[DFT (PBEsol)] Ca3AsIBr2 (P4/mmm): electron effective mass = 0.32 m0
[DFT (PBEsol)] ZnGe2O5 (C2/c): electron effective mass = 0.26 m0